[DFT-r2SCAN] tetragonal ZnMgO2 (P-4m2): volumetric mass density = 4.28 g/cm^3, decomposition energy (negative if stable) = 69 meV per atom, cohesive energy Ec = 4.45 eV per atom
[DFT-r2SCAN] rhombohedral HfLaN2 (R-3m): volumetric mass density = 10.02 g/cm^3, decomposition energy (negative if stable) = -10 meV per atom, cohesive energy Ec = 6.74 eV per atom, Fermi-level density of states = 0.27 per eV per atom
[r2SCAN+rVV10] Ca4GeTe5 (R-3m): volumetric mass density = 4.67 g/cm^3, decomposition energy (negative if stable) = 44 meV per atom, cohesive energy Ec = 4.06 eV per atom
[r2SCAN+rVV10] hexagonal Mo3Al2N6 (P63/mcm): volumetric mass density = 6.70 g/cm^3, decomposition energy (negative if stable) = -28 meV per atom, cohesive energy Ec = 5.97 eV per atom